monoclinic NiPt (C2/m), (1 0 0) facet, 8.7-Å-thick slab | GGA-PBE | surface energy σ: 1.7 J/m²
trigonal Ba2OS (P3m1), (11-20) facet, 6.9-Å-thick slab | GGA-PBE | surface energy σ: 0.2 J/m²
hexagonal germanium (P63/mmc), (10-11) facet, 9.3-Å-thick slab | GGA-PBE | surface energy σ: 0.3 J/m²; vs observed: Ge (Fd-3m): surface energy 1.06 J/m² ({111} implied)
cubic sodium hydride (Fm-3m), (1 1 0) facet, 11.9-Å-thick slab | PET-MAD-S 1.6 (machine-learned potential) | surface energy σ: 0.6 J/m²
B1 sodium iodide, (1 1 0) facet, 6.8-Å-thick slab | r²SCAN | surface energy σ: 0.3 J/m²
L12 ScPt3 (Pm-3m), (111) surface, 9.2 Å film | CHGNet 0.3.0 (machine-learned potential) | surface energy σ: 1.0 J/m²
orthorhombic ordered Sn0.5Si0.5O2 (Cmmm), (0 1 0) facet, 12.9-Å-thick slab | GGA-PBE (remark: doubtful: it includes the strain energy of another functional's geometry) | surface energy σ: 1.0 J/m²
wurtzite HgTe (P63mc), (10-10) surface, 15.9 Å film | PBEsol+D3(BJ) (remark: doubtful: it includes the strain energy of another functional's geometry) | surface energy σ: 0.3 J/m²